Computed values

Chevrel-phase DyMo$_{6}$Se$_{8}$ by r2SCAN (remark: 4f levels left out) -> calculated bandgap 0.0 eV; vs expt.: band gap = 0 eV (Chevrel phase, rhombohedral, a metal, no gap)
Ni2PdTe6 [P-31m] by HSE06 -> calculated bandgap 0.0 eV